DFT results

When RhPd14Sb (#38) is calculated with DFT-r2SCAN, the average partial charge on rhodium by Bader partitioning is -0.02 e, the average partial charge on palladium by Bader partitioning is -0.05 e and the average partial charge on antimony by Bader partitioning is 0.74 e. We ran DFT-r2SCAN on Ca2H3Br (#164) and found that its average partial charge on calcium by Bader partitioning is 1.50 e, its average partial charge on hydrogen by Bader partitioning is -0.72 e and its average partial charge on bromine by Bader partitioning is -0.82 e. When KLi2SbS4 (I-42m) is calculated with DFT-r2SCAN, the average partial charge on potassium by Bader partitioning is 0.83 e, the average partial charge on lithium by Bader partitioning is 0.90 e, the average partial charge on antimony by Bader partitioning is 1.68 e and the average partial charge on sulfur by Bader partitioning is -1.08 e. When V(SO4)F (#2) is calculated with r²SCAN+U, the average partial charge on vanadium by Bader partitioning is 2.11 e, the average partial charge on sulfur by Bader partitioning is 4.13 e, the average partial charge on oxygen by Bader partitioning is -1.38 e and the average partial charge on fluorine by Bader partitioning is -0.71 e. When Zr5CSb3 (#193) is calculated with DFT-r2SCAN, the average partial charge on zirconium by Bader partitioning is 1.34 e, the average partial charge on carbon by Bader partitioning is -2.00 e and the average partial charge on antimony by Bader partitioning is -1.56 e. When Mg3TiPd4 (#123) is calculated with DFT-r2SCAN, the average partial charge on magnesium by Bader partitioning is 1.58 e, the average partial charge on titanium by Bader partitioning is 1.52 e and the average partial charge on palladium by Bader partitioning is -1.56 e. When Y2Fe3Ge5 (#72) is calculated with DFT-r2SCAN, the average partial charge on yttrium by Bader partitioning is 1.67 e, the average partial charge on iron by Bader partitioning is -0.10 e and the average partial charge on germanium by Bader partitioning is -0.61 e. When Sr2Rh3 (#64) is calculated with DFT-r2SCAN, the average partial charge on strontium by Bader partitioning is 1.30 e and the average partial charge on rhodium by Bader partitioning is -0.87 e.